W (Im-3m), Zr on W's site at the 1/2⟨111⟩ edge dislocation, Burgers vector 1/2⟨111⟩, line along ⟨112⟩, glide plane (110), one defect per 7.7 Å of line by PBEsol (remark: the same calculation in r2SCAN missed its lab check) -> E_b to the dislocation, positive if attractive 1.17 eV